{"compound": "diamond cubic Si", "system": "substitutional Te impurity complexed with H at an interstitial site, charge +1, C3v symmetry, local vibrational mode: the highest of 2, mainly a stretch of Si-H", "method": "DFT-r2SCAN", "fraction of the mode's kinetic energy localized on the defect's H atom": 0.97, "fraction of the mode's kinetic energy on a Si atom 1.52 Å from the defect's H atom": 0.03, "vibration angle of the defect's H atom from a ⟨111⟩ direction [°]": 0}
{"compound": "4H-SiC", "system": "As-for-Si substitution complexed with O at an interstitial site, 4H polytype, charge -1, Cs symmetry, local vibrational mode: the only one, mostly of atoms other than the defect's O, in a phonon gap", "method": "DFT-r2SCAN", "fraction of the mode's kinetic energy on a Si atom 1.74 Å from the defect's O atom": 0.15, "fraction of the mode's kinetic energy on a Si atom 1.73 Å from the defect's O atom (larger fraction of 2 such atoms)": 0.11, "mode KE fraction on one Si at 1.73 Å from defect O (lower of 2 values)": 0.11, "fraction of the mode's kinetic energy localized on the defect's O atom": 0.07}